Simulation summary

1. PtGeO2 [R-3m]: r²SCAN density of states within about 0.2 eV of the Fermi level 0.372 states/eV per atom, mean Fermi velocity 4.814 10⁵ m/s
2. NbTaLi₂O₆ [Fm3̄m, #225]: LDA (remark: doubtful) hole mass (harmonic mean over directions) 1.846 m_e
3. Cu [Fm3̄m, #225]: GGA-PBEsol density of states within about 0.2 eV of the Fermi level 0.297 states/eV per atom, mean Fermi velocity 10.87 10⁵ m/s
4. NiCoPt₆Si₈ [Cm, #8], +2% biaxial strain in the (001) plane: GGA-PBEsol calculated band gap 0.0 eV
5. Fe8Co7Ni [P4/mmm]: GGA-PBEsol (remark: doubtful: it includes the strain energy of another functional's geometry) formation energy 0.0 eV per atom
6. Ni₂Au [I4/mmm, #139]: GGA-PBEsol net magnetic moment 0.3 μB per atom
7. B5P3N2 [R3m]: r²SCAN volume 9 Å³ per atom
8. zinc blende MgSe [F4̄3m, #216]: RPBE calculated smallest direct gap 2.674 eV [measured: band gap = 4.05 eV (zinc blende, 300 K)]